Computed values

Calculations on a calcium-on-hafnium substitution paired with an interstitial hydrogen atom in m-hafnium oxide (spin-polarized, total moment 1 μB at charge state -2 and 0 μB at charge state -3, not the lowest-energy structure but a metastable one at charge state -2) with HISS (remark: one charge is never the lowest (negative U); the pair isn't bound at some charges; this method missed its lab check) yield a (3-/2-) thermodynamic transition level above the valence band edge of 3.62 eV and a (3-/2-) thermodynamic transition level below the conduction band edge of 2.95 eV.
Calculations on P on Si's site next to a vacancy of C in 4H-SiC (P63mc) (on the hexagonal site of Si and the quasi-cubic site of C, net spin 0 μB at charge +3 and 1 μB at charge +2, in a metastable form at charge +2) with r²SCAN (remark: the pair isn't bound at some charges; this method missed its lab check) yield a (2+/3+) thermodynamic transition level above the valence band edge of 0.22 eV and a (2+/3+) thermodynamic transition level below the conduction band edge of 2.38 eV.
Calculations on a chromium-on-yttrium substitution in trigonal yttrium oxyfluoride with r2SCAN with HSE06 band edges (remark: less sure for a partly filled d or f shell; the carriers may be the host's own; a charge may not be stable; the host's gap may be too narrow; this method missed its lab check) yield a (2+/3+) thermodynamic transition level above the valence band edge of 0.97 eV, a (2+/3+) thermodynamic transition level below the conduction band edge of 5.67 eV, a (2-/-) thermodynamic transition level above the valence band edge of 5.85 eV and a (2-/-) thermodynamic transition level below the conduction band edge of 0.79 eV.
Calculations on a beryllium-on-indium substitution in indium aluminum arsenide InAl3As4 (P-43m) (chemically ordered alloy) with HSE06 + a hydrogenic model with r2SCAN's band mass (remark: not checked against measurements) yield a (-/0) thermodynamic transition level above the valence band edge of 0.09 eV and a (-/0) thermodynamic transition level below the conduction band edge of 2.07 eV.
Calculations on interstitial Rh in Si-rich a-SiN:H (13 at.% H) (ensemble mean over amorphous models, lowest-energy site in each) with PBEsol on r2SCAN geometries (remark: not checked against measurements; the glass is a bond-switching model) yield a (-/+) thermodynamic transition level above the valence band edge of 0.84 eV.
Calculations on hydrogen ad-atom on a free-standing TiS3 sheet one layer thick with r2SCAN+rVV10 (remark: depends on the cell's size; a carrier spreads over the cell; the same atoms are lower as another defect; such values missed their lab check) yield a (0/+) thermodynamic transition level above the valence band edge of 0.23 eV, a (0/+) thermodynamic transition level below the conduction band edge of 0.29 eV and a (+1/0) transition level referenced to vacuum of -5.36 eV.
Calculations on an extra Ir atom in amorphous SiO2 with one OH group to six Si (mean over cells' lowest sites) with r2SCAN+rVV10 on r2SCAN geometries (remark: not checked against measurements; the glass is a bond-switching model) yield a (+/2+) thermodynamic transition level above the valence band edge of 0.96 eV, a (0/+) thermodynamic transition level above the valence band edge of 2.42 eV and a (-/0) thermodynamic transition level above the valence band edge of 3.88 eV.
With r2SCAN+rVV10 with HSE06 band edges, we obtain for an iron-on-bismuth substitution in BiSbTe3 (P2/m) (chemically ordered alloy) (remark: an unsure finite-size correction; spin-orbit coupling matters here, and is left out; less sure for a partly filled d or f shell; this method missed its lab check) a (-/0) thermodynamic transition level above the valence band edge of 0.17 eV and a (-/0) thermodynamic transition level below the conduction band edge of 0.43 eV.
Calculations on a beryllium-on-gallium substitution paired with a magnesium-on-gallium substitution in wurtzite gallium nitride (P6_3mc) (total magnetic moment 1 μB for q = -1 and 0 μB for q = -2) with r²SCAN (remark: the pair isn't bound at some charges; this method missed its lab check) yield a (2-/-) thermodynamic transition level above the valence band edge of 0.55 eV and a (2-/-) thermodynamic transition level below the conduction band edge of 1.82 eV.
Calculations on a potassium-on-molybdenum substitution in 2H-molybdenum diselenide with G0W0@r2SCAN + r2SCAN+rVV10 relaxation energies (remark: not converged with the cell's size; a charge may not be stable; not checked against measurements) yield a (0/+) thermodynamic transition level above the valence band edge of 0.08 eV.
Calculations on a substitutional aluminum dopant paired with a substitutional aluminum dopant in c-silicon (total magnetic moment 1 μB for q = -1 and 0 μB for q = -2) with DD-r2SCAN (remark: the pair isn't bound at some charges) yield a (2-/-) thermodynamic transition level above the valence band edge of 1.05 eV and a (2-/-) thermodynamic transition level below the conduction band edge of 0.10 eV.
With HSE06 on r2SCAN geometries, we obtain for an extra Mo atom in amorphous Y2O3 (mean over cells' lowest sites) (remark: not checked against measurements; a learned potential made the glass) a (5+/6+) thermodynamic transition level above the valence band edge of 1.72 eV, a (4+/5+) thermodynamic transition level above the valence band edge of 1.90 eV and a (3+/4+) thermodynamic transition level above the valence band edge of 2.78 eV.
Calculations on interstitial Si in MgZn3Se4 (P-43m) (an ordered alloy) with r2SCAN with HSE06 band edges (remark: a lower state may be missing; a charge may not be stable; the host's gap may be too narrow) yield a (-/0) thermodynamic transition level above the valence band edge of 2.61 eV and a (-/0) thermodynamic transition level below the conduction band edge of 0.03 eV.
With HISS, we obtain for a rhenium-on-cadmium substitution in zincblende cadmium telluride (F-43m) (spin-polarized, total moment 0 μB at charge state +1 and 1 μB at charge state 0, not the lowest-energy structure but a metastable one at charge state 0) (remark: a lower electronic state was found; this method missed its lab check) a (0/+) thermodynamic transition level above the valence band edge of 1.38 eV and a (0/+) thermodynamic transition level below the conduction band edge of 0.47 eV.
With HSE06, we obtain for an iridium-on-barium substitution in rhombohedral barium titanate (remark: spin-orbit coupling matters here, and is left out; less sure for a partly filled d or f shell; a charge may not be stable; the host's gap is unsure) a (0/+) thermodynamic transition level above the valence band edge of 2.72 eV, a (0/+) thermodynamic transition level below the conduction band edge of 1.44 eV, a (-/0) thermodynamic transition level above the valence band edge of 2.77 eV and a (-/0) thermodynamic transition level below the conduction band edge of 1.39 eV.
Calculations on a manganese-on-aluminum substitution in B3 aluminum phosphide with DD-RSH-CAM (remark: less sure for a partly filled d or f shell; this method missed its lab check) yield a (0/+) thermodynamic transition level above the valence band edge of 0.23 eV, a (0/+) thermodynamic transition level below the conduction band edge of 2.26 eV, a (-/0) thermodynamic transition level above the valence band edge of 0.68 eV and a (-/0) thermodynamic transition level below the conduction band edge of 1.81 eV.
Calculations on F on O's site next to N on O's site in cubic Sc2O3 (Ia-3) (in its lowest form at each charge) with DD-r2SCAN (remark: its two charges lie on unlike sites or axes; not checked against measurements) yield a (0/+) thermodynamic transition level above the valence band edge of 2.60 eV, a pressure coefficient of the energy separation from the VBM up to the (+1/0) level of -1 meV/GPa and a ∂(E_CBM − ε(+1/0))/∂P of 9 meV/GPa.
With r2SCAN with HSE06 band edges, we obtain for C on O's site in rutile GeO2 (P42/mnm) (remark: an unsure finite-size correction; the host's gap may be too narrow) a (4+/6+) thermodynamic transition level above the valence band edge of 1.24 eV, a (4+/6+) thermodynamic transition level below the conduction band edge of 2.52 eV, a (0/4+) thermodynamic transition level above the valence band edge of 1.63 eV and a (0/4+) thermodynamic transition level below the conduction band edge of 2.13 eV.
With PBEsol on r2SCAN geometries, we obtain for one excess Ta atom in methyl-terminated silicate glass (SiCOH) having 2 methyl groups per 3 Si atoms (ensemble mean over amorphous models, lowest-energy site in each) (remark: not checked against measurements; the glass is a bond-switching model) a (+/2+) thermodynamic transition level above the valence band edge of 1.19 eV and a (0/+) thermodynamic transition level above the valence band edge of 3.25 eV.
Calculations on an interstitial silicon atom in rhombohedral lanthanum aluminate with DD-RSH-CAM (remark: r2SCAN misplaces the host's 4f levels; a lower state may be missing; the host's gap may be too wide; this method missed its lab check) yield a (2+/4+) thermodynamic transition level above the valence band edge of 4.25 eV and a (2+/4+) thermodynamic transition level below the conduction band edge of 2.17 eV.
With HISS, we obtain for an antimony-on-yttrium substitution in bixbyite yttrium oxide (6-fold O-coordinated Y site, mean distance 2.28 Å, total magnetic moment 1 μB for q = -3 and 0 μB for q = -4) (remark: it has rearranged away from the named sites; one charge is never the lowest (negative U); the same atoms are lower as another defect; this method missed its lab check) a (4-/3-) thermodynamic transition level above the valence band edge of 5.70 eV and a (4-/3-) thermodynamic transition level below the conduction band edge of 0.72 eV.
With r²SCAN, we obtain for an antimony monovacancy paired with an interstitial hydrogen atom in gallium antimonide-I (most favourable atomic arrangement for each defect charge) (remark: not checked against measurements) a (0/2+) thermodynamic transition level above the valence band edge of 0.01 eV, a pressure coefficient of the energy separation from the VBM up to the (+2/0) level of -106 meV/GPa and a ∂(E_CBM − ε(+2/0))/∂P of 248 meV/GPa.
With HSE06, we obtain for a zirconium-on-gallium substitution paired with an oxygen interstitial in β-gallium oxide (most favourable atomic arrangement for each defect charge) (remark: the pair may not be bound; not checked against measurements) a (+/2+) thermodynamic transition level above the valence band edge of 0.88 eV, a pressure coefficient of the energy separation from the VBM up to the (+2/+1) level of -5 meV/GPa and a ∂(E_CBM − ε(+2/+1))/∂P of 52 meV/GPa.
Calculations on a manganese-on-titanium substitution in PZT 50/50 (Pb2ZrTiO6) (R3m) with r2SCAN with HSE06 band edges (remark: a charge may not be stable; less sure for a partly filled d or f shell; a lower state may be missing; the host's gap is unsure; this method missed its lab check) yield a (0/3+) thermodynamic transition level above the valence band edge of 0.03 eV and a (0/3+) thermodynamic transition level below the conduction band edge of 3.85 eV.